Calculated properties

With r2SCAN meta-GGA, we obtain for La2Pt3Ga4Al (space group P-4m2) an average partial charge on lanthanum by Bader partitioning of 1.63 e, an average partial charge on platinum by Bader partitioning of -1.50 e, an average partial charge on gallium by Bader partitioning of 0.03 e and an average partial charge on aluminum by Bader partitioning of 1.16 e.